DFT results

* LaBiCu2O2Te2 (P4mm): vdW-DF-cx (remark: doubtful: it includes the strain energy of another functional's geometry) formation energy per atom -1.29 eV per atom
* Zn2NiCo (P4/mmm, No. 123): TM DOS near EF (about ±0.2 eV) 0.477 states/eV per atom, Fermi velocity averaged over the Fermi surface 4.450 10⁵ m/s, spin polarization around the Fermi energy -39.45 %, largest local magnetic moment (spin contribution) 1.301 μB
* InZnAgHf (P4mm, No. 99): PBEsol θD from the mean sound velocity 254.8 K
* InZnGaAl2 (I4mm): PET-OMAD-S (machine-learned potential) softest optical mode frequency at q = 0 (negative if unstable) 67.79 cm^-1
* CuLaGe3 (I4mm, No. 107): PBEsol softest optical mode frequency at q = 0 (negative if unstable) 81.96 cm^-1, phonon contribution to the basal-plane electrical resistivity at 300 K 13.80 micro-ohm cm, phonon-induced electrical resistivity in the c direction at 300 K 71.84 micro-ohm cm, electron-phonon coupling constant λ 0.505, electron mean free path at 300 K 7.365 nm
* InCu4Mg (F-43m, No. 216): PET-OMat-S (machine-learned potential) (remark: without LO-TO splitting) top zone-centre optical mode 299 cm^-1
* Cs2TlInF6 (Fm-3m): HSE06 calculated VBM–CBM gap 5.44 eV
* InTi2N (C2/m, No. 12): SG4 calculated VBM–CBM gap 0.00 eV [measured: InTi2N (Cr2AlC type, P63/mmc): band gap = 0 eV (a metal, no gap)]
* Al2NbTi (P4/mmm, No. 123): PET-OMAD-S (machine-learned potential) single-crystal elastic constant C44 113.1 GPa, νH 0.276
* Heusler GaRu2Nb (Fm-3m, No. 225): PET-MAD-S 1.6 (machine-learned potential) mean atomic volume 14.7 Å^3/atom
* VPt4 (I4/m): HSEsol DOS near EF (about ±0.2 eV) 0.793 states/eV per atom
* NaAgC2 (P4/mmm): PBEsol single-crystal elastic constant C13 3.92 GPa, single-crystal elastic constant C33 401.6 GPa, single-crystal elastic constant C44 3.23 GPa, νH 0.289
* InGaPBi (Cc, No. 9): PBEsol softest optical mode frequency at q = 0 (negative if unstable) 37.62 cm^-1
* L12 MnNi3, keeping the Ni3Pd lattice: PBEsol (remark: doubtful) Fermi velocity averaged over the Fermi surface 2.272 10⁵ m/s
* Zn3CdCsAs3 (Pmm2, No. 25): r2SCAN (remark: without LO-TO splitting) top zone-centre optical mode 217 cm^-1
* Ca2Na2AsP (P-4m2, No. 115): r2SCAN+D3(BJ) calculated VBM–CBM gap 2.02 eV